First-principles data

We ran LAK on r2SCAN geometries on a Ga atom (bonded to 4 O; 3.38 Å from the defect) at an O vacancy (charge +2; the missing O was bonded to 1 In and 3 Zn; nearest metals Zn at 1.9 Å, Zn at 2.1 Å, In at 2.6 Å, Zn at 2.9 Å and Ga at 3.3 Å) in non-crystalline InGaZnO4 formed by cooling at 270 kelvin per picosecond (remark: such values missed their lab check; a learned potential made the glass; includes a lasting rearrangement of the glass) and found that its quadrupole coupling C_Q of ⁷¹Ga is 31.6 MHz. We ran LAK on r2SCAN geometries on a Ga atom (bonded to 4 O at 1.82 to 1.91 Å) in amorphous Ga2O3 (a-Ga2O3) (non-defective cell, melt-quench realization 1) (remark: such values missed their lab check; a learned potential made the glass) and found that its quadrupole coupling C_Q of ⁷¹Ga is 14.4 MHz.